First-principles data

* gaseous CoClBr2, name: dibromochlorocobalt: binary-encounter-Bethe (BEB) theory on Hartree-Fock orbitals with an ωB97M-V threshold (remark: not checked against measurements; Hartree-Fock's electronic state may differ from DFT's) electron-impact ionisation rate coefficient for Maxwellian electrons at kT = 2 eV 2.3e-16 m³/s, electron-impact ionisation rate coefficient for Maxwellian electrons at kT = 3 eV 2.3e-15 m³/s, electron-impact ionisation rate coefficient for Maxwellian electrons at kT = 5 eV 1.7e-14 m³/s, electron-impact ionisation rate coefficient for Maxwellian electrons at kT = 10 eV 9.1e-14 m³/s
* gaseous TaF5(NCMe), name: (acetonitrile)pentafluorotantalum: binary-encounter-Bethe (BEB) theory on Hartree-Fock orbitals with an ωB97M-V threshold (remark: not checked against measurements; its ionization threshold is unsure; Hartree-Fock's electronic state may differ from DFT's) electron-impact ionisation rate coefficient for Maxwellian electrons at kT = 2 eV 3.2e-17 m³/s, electron-impact ionisation rate coefficient for Maxwellian electrons at kT = 3 eV 5.3e-16 m³/s, electron-impact ionisation rate coefficient for Maxwellian electrons at kT = 5 eV 6.3e-15 m³/s, electron-impact ionisation rate coefficient for Maxwellian electrons at kT = 10 eV 5.3e-14 m³/s
* gaseous COF2, name: carbonyl fluoride: binary-encounter-Bethe (BEB) theory on Hartree-Fock orbitals with an ωB97M-V threshold (remark: not checked against measurements) electron-impact ionisation rate coefficient for Maxwellian electrons at kT = 2 eV 1e-17 m³/s, electron-impact ionisation rate coefficient for Maxwellian electrons at kT = 3 eV 1.6e-16 m³/s, electron-impact ionisation rate coefficient for Maxwellian electrons at kT = 5 eV 1.9e-15 m³/s, electron-impact ionisation rate coefficient for Maxwellian electrons at kT = 10 eV 1.6e-14 m³/s
* gaseous SnH3(NHtBu), name: (tert-butylamido)trihydridotin: binary-encounter-Bethe (BEB) theory on Hartree-Fock orbitals with an ωB97M-V threshold (remark: not checked against measurements) electron-impact ionisation rate coefficient for Maxwellian electrons at kT = 2 eV 4.7e-16 m³/s, electron-impact ionisation rate coefficient for Maxwellian electrons at kT = 3 eV 3.6e-15 m³/s, electron-impact ionisation rate coefficient for Maxwellian electrons at kT = 5 eV 2.3e-14 m³/s, electron-impact ionisation rate coefficient for Maxwellian electrons at kT = 10 eV 1.2e-13 m³/s
* gaseous NbS, name: niobium monosulfide: binary-encounter-Bethe (BEB) theory on Hartree-Fock orbitals with an ωB97M-V threshold (remark: not checked against measurements; Hartree-Fock's electronic state may differ from DFT's) electron-impact ionisation rate coefficient for Maxwellian electrons at kT = 2 eV 1.2e-15 m³/s, electron-impact ionisation rate coefficient for Maxwellian electrons at kT = 3 eV 6.6e-15 m³/s, electron-impact ionisation rate coefficient for Maxwellian electrons at kT = 5 eV 3e-14 m³/s, electron-impact ionisation rate coefficient for Maxwellian electrons at kT = 10 eV 1.1e-13 m³/s
* gaseous SiF3(acac), name: (acetylacetonato)trifluorosilane: binary-encounter-Bethe (BEB) theory on Hartree-Fock orbitals with an ωB97M-V threshold (remark: not checked against measurements) electron-impact ionisation rate coefficient for Maxwellian electrons at kT = 2 eV 1.4e-16 m³/s, electron-impact ionisation rate coefficient for Maxwellian electrons at kT = 3 eV 1.4e-15 m³/s, electron-impact ionisation rate coefficient for Maxwellian electrons at kT = 5 eV 1.2e-14 m³/s, electron-impact ionisation rate coefficient for Maxwellian electrons at kT = 10 eV 8.1e-14 m³/s
* gaseous In(NH2)2, name: diamidoindium: binary-encounter-Bethe (BEB) theory on Hartree-Fock orbitals with an ωB97M-V threshold (remark: not checked against measurements) electron-impact ionisation rate coefficient for Maxwellian electrons at kT = 2 eV 4.9e-16 m³/s, electron-impact ionisation rate coefficient for Maxwellian electrons at kT = 3 eV 3e-15 m³/s, electron-impact ionisation rate coefficient for Maxwellian electrons at kT = 5 eV 1.6e-14 m³/s, electron-impact ionisation rate coefficient for Maxwellian electrons at kT = 10 eV 7e-14 m³/s
* gaseous Si(NH2), name: amidosilicon: binary-encounter-Bethe (BEB) theory on Hartree-Fock orbitals with an ωB97M-V threshold (remark: not checked against measurements) electron-impact ionisation rate coefficient for Maxwellian electrons at kT = 2 eV 1.1e-15 m³/s, electron-impact ionisation rate coefficient for Maxwellian electrons at kT = 3 eV 4.7e-15 m³/s, electron-impact ionisation rate coefficient for Maxwellian electrons at kT = 5 eV 1.9e-14 m³/s, electron-impact ionisation rate coefficient for Maxwellian electrons at kT = 10 eV 6.7e-14 m³/s
* gaseous CFI, name: fluoroiodomethylene: binary-encounter-Bethe (BEB) theory on Hartree-Fock orbitals with an ωB97M-V threshold (remark: not checked against measurements) electron-impact ionisation rate coefficient for Maxwellian electrons at kT = 2 eV 3.1e-16 m³/s, electron-impact ionisation rate coefficient for Maxwellian electrons at kT = 3 eV 2.3e-15 m³/s, electron-impact ionisation rate coefficient for Maxwellian electrons at kT = 5 eV 1.3e-14 m³/s, electron-impact ionisation rate coefficient for Maxwellian electrons at kT = 10 eV 6e-14 m³/s
* gaseous SiMe3(OMe), name: methoxytrimethylsilane: binary-encounter-Bethe (BEB) theory on Hartree-Fock orbitals with an ωB97M-V threshold (remark: not checked against measurements) electron-impact ionisation rate coefficient for Maxwellian electrons at kT = 2 eV 2.3e-16 m³/s, electron-impact ionisation rate coefficient for Maxwellian electrons at kT = 3 eV 2.2e-15 m³/s, electron-impact ionisation rate coefficient for Maxwellian electrons at kT = 5 eV 1.7e-14 m³/s, electron-impact ionisation rate coefficient for Maxwellian electrons at kT = 10 eV 9.9e-14 m³/s
* gaseous HSO2, name: hydridodioxosulfur: binary-encounter-Bethe (BEB) theory on Hartree-Fock orbitals with an ωB97M-V threshold (remark: not checked against measurements) electron-impact ionisation rate coefficient for Maxwellian electrons at kT = 2 eV 4.8e-17 m³/s, electron-impact ionisation rate coefficient for Maxwellian electrons at kT = 3 eV 5.1e-16 m³/s, electron-impact ionisation rate coefficient for Maxwellian electrons at kT = 5 eV 4.3e-15 m³/s, electron-impact ionisation rate coefficient for Maxwellian electrons at kT = 10 eV 2.8e-14 m³/s
* gaseous CNMe, name: methyl isocyanide: binary-encounter-Bethe (BEB) theory on Hartree-Fock orbitals with an ωB97M-V threshold (remark: not checked against measurements) electron-impact ionisation rate coefficient for Maxwellian electrons at kT = 2 eV 7.2e-17 m³/s, electron-impact ionisation rate coefficient for Maxwellian electrons at kT = 3 eV 7.6e-16 m³/s, electron-impact ionisation rate coefficient for Maxwellian electrons at kT = 5 eV 6e-15 m³/s, electron-impact ionisation rate coefficient for Maxwellian electrons at kT = 10 eV 3.6e-14 m³/s